1. bare Mo(110) as against amorphous SiO2 with 4.1 × 10¹⁴ OH/cm², initial uptake of tricarbonyl(trimethylenemethane)ruthenium after the inhibitor 3-hexyne (100 Pa; a layer with a one-molecule gap in each cell wherever it stays), precursor gas at 10 Pa: transition-state theory on optB88-vdW//r²SCAN+rVV10 (no better than guessing on published processes) (remark: r2SCAN+rVV10 missed its lab check on sticking probabilities; first steps on ideal surfaces, not a film's selectivity; one patch of a glass that a learned potential made; the limits are for a further step that takes 1 s or no time; the reference surface relaxed to a lower form; the slab has a lower form; this approach missed its lab check on selectivity; uptake on Mo(110) is rough) lower limit of log10 of the uptake-rate ratio Mo(110)/SiO2 at 150 °C 1.7, lower limit of log10 of the uptake-rate ratio Mo(110)/SiO2 at 250 °C 0.9, lower limit of log10 of the uptake-rate ratio Mo(110)/SiO2 at 350 °C 0.6, upper estimate of log10 of the uptake rate on Mo(110) relative to SiO2 at 150 °C 4.6, upper estimate of log10 of the uptake rate on Mo(110) relative to SiO2 at 250 °C 3.2, upper estimate of log10 of the uptake rate on Mo(110) relative to SiO2 at 350 °C 4.5